DFT results

* PbReO₄Cl (Pmn2₁, orthorhombic), CB electrons: HSE06 + SOC 900 K Seebeck coefficient when doped to 1e+18 carriers per cubic centimeter -775 μV/K, 900 K Seebeck coefficient when doped to 1e+19 carriers per cubic centimeter -576 μV/K, 900 K Seebeck coefficient when doped to 1e+20 carriers per cubic centimeter -378 μV/K, 900 K Seebeck coefficient when doped to 1e+21 carriers per cubic centimeter -179 μV/K
* Al₅Sb₃Te₃ (Pmm2, orthorhombic), CB electrons: HSE06 + SOC 900 K Seebeck coefficient when doped to 1e+18 carriers per cubic centimeter -680 μV/K, 900 K Seebeck coefficient when doped to 1e+19 carriers per cubic centimeter -483 μV/K, 900 K Seebeck coefficient when doped to 1e+20 carriers per cubic centimeter -292 μV/K, 900 K Seebeck coefficient when doped to 1e+21 carriers per cubic centimeter -129 μV/K
* Mg₃In₂Se₆ (R3, rhombohedral), hole-type charge carriers: HSE06 + SOC 900 K Seebeck coefficient when doped to 1e+18 carriers per cubic centimeter 692 μV/K, 900 K Seebeck coefficient when doped to 1e+19 carriers per cubic centimeter 494 μV/K, 900 K Seebeck coefficient when doped to 1e+20 carriers per cubic centimeter 298 μV/K, 900 K Seebeck coefficient when doped to 1e+21 carriers per cubic centimeter 119 μV/K
* BaMo2O4(PO4)2 (P21/c), electrons: r2SCAN + SOC (remark: The electrons are so heavy that they may hop rather than move in bands, which the calculation assumes) 900 K Seebeck coefficient when doped to 1e+18 carriers per cubic centimeter -843 μV/K, 900 K Seebeck coefficient when doped to 1e+19 carriers per cubic centimeter -644 μV/K, 900 K Seebeck coefficient when doped to 1e+20 carriers per cubic centimeter -446 μV/K, 900 K Seebeck coefficient when doped to 1e+21 carriers per cubic centimeter -246 μV/K
* NaSmS2 (R-3m), electrons: r2SCAN + SOC 900 K Seebeck coefficient when doped to 1e+18 carriers per cubic centimeter -678 μV/K, 900 K Seebeck coefficient when doped to 1e+19 carriers per cubic centimeter -480 μV/K, 900 K Seebeck coefficient when doped to 1e+20 carriers per cubic centimeter -286 μV/K, 900 K Seebeck coefficient when doped to 1e+21 carriers per cubic centimeter -118 μV/K
* Ba₃Cu₂Sc₂O₅S₂ (I4/mmm, tetragonal), hole-type charge carriers: r2SCAN + SOC 900 K Seebeck coefficient when doped to 1e+18 carriers per cubic centimeter 715 μV/K, 900 K Seebeck coefficient when doped to 1e+19 carriers per cubic centimeter 517 μV/K, 900 K Seebeck coefficient when doped to 1e+20 carriers per cubic centimeter 319 μV/K, 900 K Seebeck coefficient when doped to 1e+21 carriers per cubic centimeter 128 μV/K
* ordered Cd₀.₅Zn₀.₅Se (P-4m2, tetragonal), hole-type charge carriers: HSE06 + SOC 900 K Seebeck coefficient when doped to 1e+18 carriers per cubic centimeter 662 μV/K, 900 K Seebeck coefficient when doped to 1e+19 carriers per cubic centimeter 465 μV/K, 900 K Seebeck coefficient when doped to 1e+20 carriers per cubic centimeter 277 μV/K, 900 K Seebeck coefficient when doped to 1e+21 carriers per cubic centimeter 127 μV/K
* BaCaGe (Pnma, orthorhombic), CB electrons: HSE06 + SOC 900 K Seebeck coefficient when doped to 1e+18 carriers per cubic centimeter -305 μV/K, 900 K Seebeck coefficient when doped to 1e+19 carriers per cubic centimeter -328 μV/K, 900 K Seebeck coefficient when doped to 1e+20 carriers per cubic centimeter -171 μV/K, 900 K Seebeck coefficient when doped to 1e+21 carriers per cubic centimeter -78 μV/K
* CsDyS₂ (P6₃/mmc, hexagonal), hole-type charge carriers: r2SCAN + SOC 900 K Seebeck coefficient when doped to 1e+18 carriers per cubic centimeter 750 μV/K, 900 K Seebeck coefficient when doped to 1e+19 carriers per cubic centimeter 551 μV/K, 900 K Seebeck coefficient when doped to 1e+20 carriers per cubic centimeter 356 μV/K, 900 K Seebeck coefficient when doped to 1e+21 carriers per cubic centimeter 181 μV/K
* Ca₃Rh(CN)₃ (P6₃/m, hexagonal), CB electrons: HSE06 + SOC 900 K Seebeck coefficient when doped to 1e+18 carriers per cubic centimeter -605 μV/K, 900 K Seebeck coefficient when doped to 1e+19 carriers per cubic centimeter -414 μV/K, 900 K Seebeck coefficient when doped to 1e+20 carriers per cubic centimeter -223 μV/K, 900 K Seebeck coefficient when doped to 1e+21 carriers per cubic centimeter -76 μV/K
* KNaO (P4/nmm, tetragonal), hole-type charge carriers: HSE06 + SOC 900 K Seebeck coefficient when doped to 1e+18 carriers per cubic centimeter 916 μV/K, 900 K Seebeck coefficient when doped to 1e+19 carriers per cubic centimeter 718 μV/K, 900 K Seebeck coefficient when doped to 1e+20 carriers per cubic centimeter 520 μV/K, 900 K Seebeck coefficient when doped to 1e+21 carriers per cubic centimeter 326 μV/K
* CsPdCl₃ (Ibam, orthorhombic), CB electrons: HSE06 + SOC 900 K Seebeck coefficient when doped to 1e+18 carriers per cubic centimeter -761 μV/K, 900 K Seebeck coefficient when doped to 1e+19 carriers per cubic centimeter -562 μV/K, 900 K Seebeck coefficient when doped to 1e+20 carriers per cubic centimeter -364 μV/K, 900 K Seebeck coefficient when doped to 1e+21 carriers per cubic centimeter -161 μV/K
* BaTeS₃ (Pnma, orthorhombic), hole-type charge carriers: r2SCAN + SOC 900 K Seebeck coefficient when doped to 1e+18 carriers per cubic centimeter 754 μV/K, 900 K Seebeck coefficient when doped to 1e+19 carriers per cubic centimeter 556 μV/K, 900 K Seebeck coefficient when doped to 1e+20 carriers per cubic centimeter 359 μV/K, 900 K Seebeck coefficient when doped to 1e+21 carriers per cubic centimeter 169 μV/K
* MgHg3Se4 (I-42m), holes: HSE06 + SOC 900 K Seebeck coefficient when doped to 1e+18 carriers per cubic centimeter 228 μV/K, 900 K Seebeck coefficient when doped to 1e+19 carriers per cubic centimeter 470 μV/K, 900 K Seebeck coefficient when doped to 1e+20 carriers per cubic centimeter 285 μV/K, 900 K Seebeck coefficient when doped to 1e+21 carriers per cubic centimeter 129 μV/K
* Ba₂HfS₄ (I4/mmm, tetragonal), hole-type charge carriers: HSE06 + SOC 900 K Seebeck coefficient when doped to 1e+18 carriers per cubic centimeter 786 μV/K, 900 K Seebeck coefficient when doped to 1e+19 carriers per cubic centimeter 588 μV/K, 900 K Seebeck coefficient when doped to 1e+20 carriers per cubic centimeter 391 μV/K, 900 K Seebeck coefficient when doped to 1e+21 carriers per cubic centimeter 203 μV/K
* cubic Ag2O (Pn-3m), holes: HSE06 + SOC 900 K Seebeck coefficient when doped to 1e+18 carriers per cubic centimeter 610 μV/K, 900 K Seebeck coefficient when doped to 1e+19 carriers per cubic centimeter 486 μV/K, 900 K Seebeck coefficient when doped to 1e+20 carriers per cubic centimeter 302 μV/K, 900 K Seebeck coefficient when doped to 1e+21 carriers per cubic centimeter 164 μV/K